DFT results

Calculations on the etch step (*O)SiF3 + CHF3(g) → *OCHF2 + SiF4(g) (CHF3 breaking the last Si-O back bond; once the site has reacted with 2 HF) on single-silanol-terminated (101) surface of α-cristobalite SiO2 with a hydroxyl density of 4.9 nm⁻² (computational cell spanning 1.63 nm² in the surface plane) with r2SCAN+rVV10 (remark: so low a frequency is only rough) yield a lower bound on the imaginary frequency of the transition state of 74 1/cm.